Computed values

formula & system & functional & remark & suppression of the phonon thermal conductivity at 300 K [%] & thermal resistivity increment ΔW (300 K) [m K/kW] \\
\hline
3C-carborundum & substitutional Cr on the Si site, 1×10^20 uncharged defects per cm³, each with 2 unpaired electrons & r²SCAN + T-matrix and Boltzmann transport & this method missed its lab check; leaves out scattering by the defect's spin or reorientation; may not be converged in the phonon mesh & 43 & 1.5 \\